{"compound": "NaBa2Cu3S5", "space_group": "C2/m", "method": "hybrid DFT (HSE06)", "calculated band gap [eV]": 1.56}
{"compound": "PrBiO3", "space_group": "R3c", "method": "DFT (r2SCAN)", "density [g/cm³]": 7.77, "energy above competing phases [meV/atom]": 90}
{"compound": "(10-10) Ag3Au2Sb surface", "space_group": "P-62m", "method": "r2SCAN+rVV10", "work function [eV]": 4.47}
{"compound": "NaMg6GaO8", "space_group": "Fm-3m", "method": "r2SCANh", "density [g/cm³]": 4.04, "energy above competing phases [meV/atom]": 19}
{"compound": "Li2InPO2N2", "space_group": "Pmn21", "method": "a calculation of effective masses (r2SCAN on HSE06's structure, without spin-orbit coupling)", "holes' distance to the next band at their edge [eV]": 0.26}
{"compound": "Ag2HgSiTeS3", "space_group": "Cm", "method": "hybrid DFT (HSE06)", "calculated band gap [eV]": 1.10}
{"compound": "TaSe3", "space_group": "P2_1/m", "method": "optB86b-vdW", "net magnetic moment [μB per atom]": 0.00}
{"compound": "La4Al3", "space_group": "P6/mmm", "method": "DFT (r2SCAN)", "net magnetic moment [μB per atom]": 0.00}
{"compound": "Re4IrAl2", "space_group": "I4/mmm", "method": "r2SCAN, with independent particles", "film's extinction coefficient k at 365 nm": 3.23, "film's refractive index n at 365 nm": 3.55}
{"compound": "SiC", "space_group": "Pbca", "observed": "SiC (6H): band gap = 3.0 eV (approximate value)", "method": "GW (G0W0 from r2SCAN)", "calculated band gap [eV]": 3.72}
{"compound": "NaSr6In2O6", "space_group": "I4/mmm", "method": "DFT (r2SCAN)", "density [g/cm³]": 5.06, "energy above competing phases [meV/atom]": 83, "cohesive energy [eV/atom]": 4.59, "states at Fermi level [per eV per atom]": 0.14}
{"compound": "(100) BaLa2Te4 surface", "space_group": "Fd-3m", "method": "DFT (r2SCAN)", "surface energy [J/m²]": 0.43}
{"compound": "YScTe2Se2", "space_group": "P-1", "system": "temperature: 600, bands: hse06, carriers: electrons, doping: 19", "method": "strained cells' levels (r2SCAN, without spin-orbit coupling)", "electrons' deformation potential [eV]": 4.3}
{"compound": "Hf4C3N", "space_group": "Pm-3m", "method": "DFT (r2SCAN)", "resistivity at 300 K [μΩ cm]": 14.1}
{"compound": "BaSrTh2V4O12", "space_group": "Pm", "method": "r2SCAN+U", "mean linear thermal expansion at 300 K in the full quasi-harmonic approximation by r2SCAN+U [10⁻⁶/K]": 6.9, "share of the positive part of the expansion at 300 K that modes with a negative Grüneisen parameter cancel, by r2SCAN+U [%]": 0.00}
{"compound": "(10-16) Ti4SiN3 surface", "space_group": "P-3m1", "method": "DFT (r2SCAN)", "surface energy [J/m²]": 1.60}
{"compound": "(101) LiBiS2 surface", "space_group": "I4_1/amd", "method": "DFT (r2SCAN)", "surface energy [J/m²]": 0.29}
{"compound": "Ta16B15", "space_group": "C2", "method": "r2SCAN, from the Fermi surface", "mean plasma frequency [eV]": 2.49}
{"compound": "NaY3Se4", "space_group": "I4/mmm", "method": "Meep, on r2SCAN", "wire-grid extinction ratio at 248 nm [dB]": 40.3, "wire-grid transmittance at 248 nm [%]": 42}
{"compound": "γ-GaSe", "space_group": "R3m", "method": "r2SCAN, static, by perturbation theory", "powder-averaged static d [pm/V]": 21.12, "largest static d for like polarisations [pm/V]": 30.61}
{"compound": "GeSbSe", "space_group": "Pnna", "method": "r2SCAN+rVV10", "density [g/cm³]": 5.10, "energy above competing phases [meV/atom]": 14, "cohesive energy [eV/atom]": 3.33}
{"compound": "Ag2S3", "space_group": "Fdd2", "method": "hybrid DFT (HSE06)", "complexity factor of the holes in HSE06": 1.1, "hole mass in HSE06, in the lightest direction [mₑ]": 0.36, "hole mass in HSE06, in the heaviest direction [mₑ]": 0.89, "least vertical distance from the holes' band to the next, near its edge, in HSE06 [eV]": 0.53, "assured complexity factor of the holes in HSE06": 1.1, "assured density-of-states mass of the holes in HSE06 [mₑ]": 0.63}
{"compound": "Dy4ScS7", "space_group": "C2/m", "method": "r2SCAN+rVV10", "spin polarisation of the current, negative for the minority spin [%]": 0.00, "root-mean-square Fermi velocity [10⁵ m/s]": 5.89, "lowest plasma frequency of any direction [eV]": 0.95, "resistivity times mean free path [10⁻¹⁶ Ω m²]": 61.4, "resistivity times mean free path, along the best axis [10⁻¹⁶ Ω m²]": 27.3, "resistivity times mean free path, along the worst axis [10⁻¹⁶ Ω m²]": 284.8}
{"compound": "CaIn2Te3", "space_group": "P-3m1", "system": "spin-orbit: if heavy", "method": "Ziman's formula (on r2SCAN's electron-phonon coupling, with PBEsol's spin-orbit correction)", "rise of the phonon-limited resistivity with temperature at 300 K in r2SCAN, with any correction for spin-orbit coupling [% per K]": 0.340}